Simulation summary

1. Cs2SnPbCl6 (space group P4/mmm): PBE+D3(BJ) (remark: doubtful: it includes the strain energy of another functional's geometry) E_mix (ref. CsPbCl3 and CsSnCl3, both Pm-3m) 1.107 meV atom⁻¹
2. cubic PbSn3Cs4Cl12 (space group Im-3m): MACE-MPA-0 (machine-learned potential) (remark: doubtful: the cell and its end members may not have kept one structure) E_mix (ref. CsPbCl3 and CsSnCl3, both Pm-3m) 1.761 meV atom⁻¹